First-principles data

the aqueous cleavage of the Si-N bond of Si(SiH3)(NH2)2-NHSiH3 (a cluster model of silicon-rich nitride) by HF with H3O⁺, 3 further explicit waters, etchant at 1 mol/L, its parts already together, an alternative to the lowest path found, associative path
functional: LC-ωPBE-D3(BJ)/SMD//B3LYP-D4
remark: this method missed its lab check; rough, as a constrained structure stands in for a saddle; ωB97M-V's Si-N barriers are far below those from measured etch rates
maximum Gibbs energy rise from the reactants or any minimum to a later transition state at 25 °C: 49.6 kJ mol⁻¹

oxidation of the Si-Si bond in the silicon cluster model Si(SiH<sub>3</sub>)<sub>2</sub>(OH)-SiH<sub>3</sub> by H<sub>2</sub>O<sub>2</sub> in aqueous solution, pathway other than the lowest located, oxidation via two or more elementary steps, 4 additional waters treated explicitly, 1 molar etchant
functional: ωB97M-V/C-PCM//B3LYP-D4
remark: this method missed its lab check
maximum Gibbs energy rise from the reactants or any minimum to a later transition state at 25 °C: 92.3 kJ mol⁻¹

HF<sub>2</sub>⁻-mediated Si–Ge bond scission in the SiGe model cluster Si(GeH<sub>3</sub>)(OH)F-GeH<sub>3</sub> in water, microsolvated by 3 extra waters, 1 mol/L etchant, associative route
functional: LC-ωPBE-D3(BJ)/SMD//B3LYP-D4
remark: this method missed its lab check; the vibrations don't confirm a saddle; ωB97M-V's barriers for Ge and SiGe are far above those from measured etch rates
maximum Gibbs energy rise from the reactants or any minimum to a later transition state at 25 °C: 62.9 kJ mol⁻¹
log10 of the per-bond transition state theory rate in s⁻¹ at 25 °C in 1 M etchant: 1.8

wet-chemical oxidation by aqueous AcOOH of the Si-C bond of SiF<sub>3</sub>-CH<sub>2</sub>SiH<sub>3</sub>, a cluster representing SiC or SiCO, pathway other than the lowest located, oxidation via two or more elementary steps, 3 additional waters treated explicitly, 1 molar etchant
functional: r2SCAN-D4/SMD//B3LYP-D4
remark: this method missed its lab check
maximum Gibbs energy rise from the reactants or any minimum to a later transition state at 25 °C: 63.9 kJ mol⁻¹

OH⁻-mediated Si–Ge bond scission in the SiGe model cluster SiH<sub>2</sub>(GeH<sub>3</sub>)-GeH<sub>3</sub> in water, 1 further explicit water, etchant at 1 mol/L, associative path
functional: PBE0-D3(BJ)/SMD//B3LYP-D4
remark: this method missed its lab check; with so few waters the barrier may be far off; ωB97M-V's barriers for Ge and SiGe are far above those from measured etch rates
maximum Gibbs energy rise from the reactants or any minimum to a later transition state at 25 °C: 42.9 kJ mol⁻¹
log10 of the per-bond transition state theory rate in s⁻¹ at 25 °C in 1 M etchant: 5.3

Si–Si bond cleavage in the silicon cluster model Si(SiH<sub>3</sub>)<sub>3</sub>-SiH<sub>3</sub> by HF and H<sub>3</sub>O⁺ in aqueous solution, 3 further explicit waters, etchant at 1 mol/L, its parts already together, an alternative to the lowest path found, dissociative path
functional: ωB97M-V/C-PCM//B3LYP-D4
remark: this method missed its lab check
maximum Gibbs energy rise from the reactants or any minimum to a later transition state at 25 °C: 195.7 kJ mol⁻¹

the aqueous cleavage of the B-O bond of B(OH)2-OSi(OH)3 (a cluster model of borosilicate glass) by F⁻, 6 further explicit waters, etchant at 1 mol/L, associative path
functional: ωB97M-V/SMD//B3LYP-D4
remark: this method missed its lab check
maximum Gibbs energy rise from the reactants or any minimum to a later transition state at 25 °C: 56.4 kJ mol⁻¹
log10 of the per-bond transition state theory rate in s⁻¹ at 25 °C in 1 M etchant: 2.9
log_10 of the second-order transition-state theory rate constant per bond in M⁻¹ s⁻¹ (25 °C, dilute limit): 4.6

aqueous cleavage of the Si-O bond of SiF2-O in the ring SiF2O(SiH2O) (a cluster model of strained SiO2) by F⁻, microsolvated by 3 extra waters, 1 mol/L etchant, associative route
functional: ωB97M-V/C-PCM//B3LYP-D4
remark: this method missed its lab check; rough, as its top isn't a saddle
maximum Gibbs energy rise from the reactants or any minimum to a later transition state at 25 °C: 37.6 kJ mol⁻¹
log10 of the per-bond transition state theory rate in s⁻¹ at 25 °C in 1 M etchant: 6.2